{"formula": "YGaAlN3", "sg": "#8", "case": "+3% strain along [100], no Poisson relaxation", "xc": "DFT-PBE", "remark": "doubtful", "harmonic average of the effective mass of holes over crystal directions [m_0]": 1.337}
{"formula": "SrAl2SnO6", "sg": "#121", "case": "external pressure of 6 GPa", "xc": "PBE+D3", "harmonic average of the effective mass of holes over crystal directions [m_0]": 1.198}
{"formula": "K3SbS4", "sg": "#161", "xc": "DFT-PBE", "harmonic average of the effective mass of holes over crystal directions [m_0]": 1.883}
{"formula": "Pb5SSe2Te2", "sg": "#160", "case": "+2.4% (0001) biaxial strain", "xc": "DFT-PBEsol", "remark": "doubtful: the gap is so narrow that the bands may be inverted", "harmonic average of the effective mass of holes over crystal directions [m_0]": 0.114}
{"formula": "Zn2SnGeO6", "sg": "#146", "xc": "DFT-PBEsol", "remark": "doubtful", "harmonic average of the effective mass of holes over crystal directions [m_0]": 2.403}
{"formula": "BeZnS2", "sg": "P-6m2", "xc": "DFT (LDA)", "harmonic average of the effective mass of holes over crystal directions [m_0]": 0.488}
{"formula": "InGa3Al2N6", "sg": "#156", "xc": "PBE+D3", "harmonic average of the effective mass of holes over crystal directions [m_0]": 0.703}
{"formula": "Mg5Cd2O7", "sg": "#139", "xc": "DFT-PBE", "harmonic average of the effective mass of holes over crystal directions [m_0]": 0.684}
{"formula": "ScBN2", "sg": "Pmm2", "xc": "rev-vdW-DF2", "harmonic average of the effective mass of holes over crystal directions [m_0]": 1.262}
{"formula": "CdZnS2", "sg": "Cm", "case": "+1% uniaxial strain along [001], other dimensions held", "xc": "DFT (LDA)", "harmonic average of the effective mass of holes over crystal directions [m_0]": 0.326, "strain-induced change in total energy [meV per atom]": 0.806, "σ_uniaxial (tensile > 0) [GPa]": 1.193}
{"formula": "TiO2", "sg": "#152", "case": "-1% axial strain in the [0001] direction", "xc": "GFN1-xTB (tight binding)", "remark": "doubtful", "harmonic average of the effective mass of holes over crystal directions [m_0]": 2.602, "observed": "unstrained TiO2 (anatase, I41/amd): hole mass = 0.8 m_e"}
{"formula": "CdI2", "case": "sheet, -1% biaxial strain in its plane", "xc": "PW91", "remark": "doubtful", "harmonic average of the effective mass of holes over crystal directions [m_0]": 0.781}
{"formula": "Mg2CdZn5Te8", "sg": "R3m", "xc": "LAK", "harmonic average of the effective mass of holes over crystal directions [m_0]": 0.425}
{"formula": "Hf2ZrTiO8", "sg": "#121", "case": "+1% axial strain in the [110] direction", "xc": "DFT (r2SCAN)", "harmonic average of the effective mass of holes over crystal directions [m_0]": 1.663, "strain-induced change in total energy [meV per atom]": -0.254, "σ_uniaxial (tensile > 0) [GPa]": -0.673}
{"formula": "KLaTi2O6", "sg": "P4/mmm", "xc": "DFT (r2SCAN)", "remark": "doubtful", "harmonic average of the effective mass of holes over crystal directions [m_0]": 1.412}
{"formula": "ScPb2TaO6", "sg": "#25", "case": "-2% axial strain in the [001] direction", "xc": "DFT-PBE", "remark": "doubtful", "harmonic average of the effective mass of holes over crystal directions [m_0]": 0.576}
{"formula": "Sn2SSe", "sg": "#31", "case": "+3% (010) biaxial strain", "xc": "DFT (LDA)", "harmonic average of the effective mass of holes over crystal directions [m_0]": 0.564}
{"formula": "alpha-Si3N4", "case": "-0.8% axial strain in the [0001] direction", "xc": "DFT-PBEsol", "remark": "doubtful", "harmonic average of the effective mass of holes over crystal directions [m_0]": 1.326}
{"formula": "MgAl2ZrO6", "sg": "#123", "xc": "DFT-PBEsol", "remark": "doubtful", "harmonic average of the effective mass of holes over crystal directions [m_0]": 0.865}
{"formula": "Li2BiNbO6", "sg": "#146", "xc": "DFT-PBEsol", "remark": "doubtful", "harmonic average of the effective mass of holes over crystal directions [m_0]": 2.212}
{"formula": "RbKH2", "sg": "#123", "xc": "TPSS", "harmonic average of the effective mass of holes over crystal directions [m_0]": 1.045}
{"formula": "In4Ga4SSe7", "sg": "#156", "case": "-0.75% (0001) biaxial strain", "xc": "PBEsol+D3", "harmonic average of the effective mass of holes over crystal directions [m_0]": 0.436}
{"formula": "MgGaInO4", "sg": "#74", "xc": "DFT-PBEsol", "harmonic average of the effective mass of holes over crystal directions [m_0]": 1.349}
{"formula": "matlockite-type SrFBr", "sg": "#129", "case": "-3% strain along [110], no Poisson relaxation", "xc": "PBE+D3(BJ)", "remark": "doubtful", "harmonic average of the effective mass of holes over crystal directions [m_0]": 1.170}
{"formula": "Cd5SeTe4", "sg": "#160", "xc": "DFT (r2SCAN)", "harmonic average of the effective mass of holes over crystal directions [m_0]": 0.215}
{"formula": "GaAlN2", "sg": "#160", "case": "+2% (0001) biaxial strain", "xc": "DFT (LDA)", "harmonic average of the effective mass of holes over crystal directions [m_0]": 0.484, "strain-induced change in total energy [meV per atom]": 12.44, "average in-plane stress (σxx + σyy)/2 (tensile > 0) [GPa]": 8.975}
{"formula": "GaB3N3P", "sg": "#25", "xc": "GFN1-xTB (tight binding)", "remark": "doubtful", "harmonic average of the effective mass of holes over crystal directions [m_0]": 0.540}
{"formula": "TiSiC2", "sg": "#160", "xc": "DFT-PBE", "remark": "doubtful", "harmonic average of the effective mass of holes over crystal directions [m_0]": 1.423}
{"formula": "orthorhombic Sb2Se3", "sg": "#62", "case": "+1% (100) biaxial strain", "xc": "PBE+D3(BJ)", "harmonic average of the effective mass of holes over crystal directions [m_0]": 0.442, "strain-induced change in total energy [meV per atom]": 1.282, "average in-plane stress (σxx + σyy)/2 (tensile > 0) [GPa]": 0.795}
{"formula": "Sc2AlGaN4", "sg": "P3m1", "case": "-3.6% uniaxial strain along [1-100]", "xc": "DFT-PBEsol", "remark": "doubtful", "harmonic average of the effective mass of holes over crystal directions [m_0]": 0.675}
{"formula": "WCrO6", "sg": "#6", "xc": "PBE+D3(BJ)", "remark": "doubtful", "harmonic average of the effective mass of holes over crystal directions [m_0]": 3.406}
{"formula": "Cu2InAlTe4", "sg": "#82", "xc": "DFT (LDA)", "harmonic average of the effective mass of holes over crystal directions [m_0]": 0.130}